DFT results

With HSE, we obtain for Ti₂Cr in Cmcm (-1.5% (001) biaxial strain) a calculated band gap of 0.00 eV.
With GGA-PBEsol, we obtain for Ca₂N₂S in C2/c (+1.6% axial strain in the [010] direction) a volume of 17.0 Å³ per atom.